First-principles data

We ran r2SCAN+U on AcNiF₆ (space group No. 12) and found that its volume is 12.6 Å³ per atom.
When Hf2PdCu (space group P4/mmm) is calculated with r2SCAN, the volume is 17.4 Å³ per atom.